Calculated properties

Ba<sub>3</sub>La<sub>4</sub>O<sub>9</sub> (space group R-3, No. 148); MACE-MPA-0 (machine-learned potential); second-order elastic constant C<sub>44</sub> 20.93 GPa; Poisson's ratio (Voigt–Reuss–Hill average) 0.346; polycrystalline longitudinal sound velocity 4.726 km s⁻¹; transverse elastic wave velocity in the polycrystal 2.293 km s⁻¹; Debye temperature derived from elastic moduli 281.6 K
Hf<sub>2</sub>AlN (space group R-3m, No. 166); SevenNet-0 (machine-learned potential); second-order elastic constant C<sub>44</sub> 48.11 GPa; Poisson's ratio (Voigt–Reuss–Hill average) 0.351; polycrystalline longitudinal sound velocity 4.628 km s⁻¹; transverse elastic wave velocity in the polycrystal 2.219 km s⁻¹; Debye temperature derived from elastic moduli 295.2 K
Sc<sub>5</sub>YN<sub>6</sub> (space group P-3m1, No. 164); PET-OMAD-S (machine-learned potential); second-order elastic constant C<sub>44</sub> 157.3 GPa; Poisson's ratio (Voigt–Reuss–Hill average) 0.184; polycrystalline longitudinal sound velocity 9.237 km s⁻¹; transverse elastic wave velocity in the polycrystal 5.751 km s⁻¹; Debye temperature derived from elastic moduli 832.4 K
BeZnSi2Sb4 (space group I-4); PET-OMat-S (machine-learned potential); second-order elastic constant C<sub>44</sub> 43.36 GPa; ω<sub>max</sub>(Γ) of the simulation cell 473.5 1/cm; Poisson's ratio (Voigt–Reuss–Hill average) 0.238; polycrystalline longitudinal sound velocity 4.592 km s⁻¹; transverse elastic wave velocity in the polycrystal 2.692 km s⁻¹; Debye temperature derived from elastic moduli 297.6 K
B3Al2As4Sb (space group R3m); PET-OMat-S (machine-learned potential); second-order elastic constant C<sub>44</sub> 48.10 GPa; Poisson's ratio (Voigt–Reuss–Hill average) 0.236; empirically predicted hardness H<sub>V</sub> 8.386 GPa; polycrystalline longitudinal sound velocity 5.960 km s⁻¹; transverse elastic wave velocity in the polycrystal 3.503 km s⁻¹; Debye temperature derived from elastic moduli 436.0 K
Ni<sub>4</sub>AuGa<sub>3</sub> (space group P4/mmm, No. 123); SevenNet-l3i5 (machine-learned potential); second-order elastic constant C<sub>44</sub> 27.20 GPa; Poisson's ratio (Voigt–Reuss–Hill average) 0.423; polycrystalline longitudinal sound velocity 4.272 km s⁻¹; transverse elastic wave velocity in the polycrystal 1.559 km s⁻¹; Debye temperature derived from elastic moduli 224.4 K
YTlSnI<sub>6</sub> (space group P312, No. 149); PET-OMat-S (machine-learned potential); second-order elastic constant C<sub>44</sub> 4.40 GPa; Poisson's ratio (Voigt–Reuss–Hill average) 0.322; polycrystalline longitudinal sound velocity 1.909 km s⁻¹; transverse elastic wave velocity in the polycrystal 0.979 km s⁻¹; Debye temperature derived from elastic moduli 89.91 K
RbScO<sub>2</sub> (space group I-42d, No. 122); MACE-MPA-0 (machine-learned potential); second-order elastic constant C<sub>44</sub> 22.24 GPa; Poisson's ratio (Voigt–Reuss–Hill average) 0.358; polycrystalline longitudinal sound velocity 4.560 km s⁻¹; transverse elastic wave velocity in the polycrystal 2.145 km s⁻¹; Debye temperature derived from elastic moduli 266.1 K
Ta<sub>5</sub>Mo (space group P-3m1, No. 164); SevenNet-0 (machine-learned potential); second-order elastic constant C<sub>44</sub> 21.44 GPa; Poisson's ratio (Voigt–Reuss–Hill average) 0.455; polycrystalline longitudinal sound velocity 3.835 km s⁻¹; transverse elastic wave velocity in the polycrystal 1.097 km s⁻¹; Debye temperature derived from elastic moduli 142.7 K
Mg<sub>2</sub>PtZn<sub>3</sub> (space group R-3m, No. 166); PET-OMat-S (machine-learned potential); second-order elastic constant C<sub>44</sub> 55.91 GPa; Poisson's ratio (Voigt–Reuss–Hill average) 0.256; polycrystalline longitudinal sound velocity 4.623 km s⁻¹; transverse elastic wave velocity in the polycrystal 2.647 km s⁻¹; Debye temperature derived from elastic moduli 344.9 K
Cd3Hg2Zn2Te7 (space group R3m); PBEsol; second-order elastic constant C<sub>44</sub> 13.76 GPa; Poisson's ratio (Voigt–Reuss–Hill average) 0.338; polycrystalline longitudinal sound velocity 3.154 km s⁻¹; transverse elastic wave velocity in the polycrystal 1.559 km s⁻¹; Debye temperature derived from elastic moduli 163.4 K
AgGaGeSe4 (space group I-4); PET-OMat-S (machine-learned potential); second-order elastic constant C<sub>44</sub> 24.10 GPa; Poisson's ratio (Voigt–Reuss–Hill average) 0.256; polycrystalline longitudinal sound velocity 3.217 km s⁻¹; transverse elastic wave velocity in the polycrystal 1.844 km s⁻¹; Debye temperature derived from elastic moduli 204.7 K
Sc<sub>2</sub>GeSb (space group R-3m, No. 166); MACE-MPA-0 (machine-learned potential); second-order elastic constant C<sub>44</sub> 39.96 GPa; Poisson's ratio (Voigt–Reuss–Hill average) 0.376; polycrystalline longitudinal sound velocity 4.137 km s⁻¹; transverse elastic wave velocity in the polycrystal 1.842 km s⁻¹; Debye temperature derived from elastic moduli 216.6 K
ordered InP<sub>0.25</sub>As<sub>0.5</sub>Sb<sub>0.25</sub> (space group R3m, No. 160); PBEsol; second-order elastic constant C<sub>44</sub> 22.00 GPa; Poisson's ratio (Voigt–Reuss–Hill average) 0.301; empirically predicted hardness H<sub>V</sub> 3.695 GPa; polycrystalline longitudinal sound velocity 3.973 km s⁻¹; transverse elastic wave velocity in the polycrystal 2.119 km s⁻¹; Debye temperature derived from elastic moduli 229.3 K
Zn<sub>3</sub>Se<sub>2</sub>Te (space group I-4m2, No. 119); Stillinger-Weber (force field); second-order elastic constant C<sub>44</sub> 33.68 GPa; Poisson's ratio (Voigt–Reuss–Hill average) 0.316; polycrystalline longitudinal sound velocity 4.629 km s⁻¹; transverse elastic wave velocity in the polycrystal 2.401 km s⁻¹; Debye temperature derived from elastic moduli 274.6 K
Sr<sub>2</sub>Ir<sub>3</sub>Rh (space group R-3m, No. 166); PET-OMat-S (machine-learned potential); second-order elastic constant C<sub>44</sub> 49.51 GPa; Poisson's ratio (Voigt–Reuss–Hill average) 0.354; polycrystalline longitudinal sound velocity 3.959 km s⁻¹; transverse elastic wave velocity in the polycrystal 1.883 km s⁻¹; Debye temperature derived from elastic moduli 234.6 K